Simulation summary

r2SCAN+rVV10 run on Si(111), with one Cl on each top Si atom, etch step (*Si)2SiCl2 + Cl(g) → (*Si)SiCl3 + *Si• (Cl• breaking the Si-Si back bond; once the site has reacted with 1 Cl2), 1.15 nm² cell (remark: an adsorbed atom starts beneath the surface; includes the strain of a crowded layer; its electronic state is in doubt; other bonds change too) finished: length of the new Si-Cl bond in the product = 2.05 Å
r2SCAN+rVV10 run on α-cristobalite SiO2(101) with a surface chlorine density of 4.9 nm⁻², etch step (*O)2SiCl2 + HCl(g) → (*O)SiCl3 + *OH (HCl breaking the Si-O back bond; once the site has reacted with 1 HCl), cell area 1.63 nm² finished: length of the new Si-Cl bond in the product = 2.05 Å, length of the new O-H bond in the product = 0.97 Å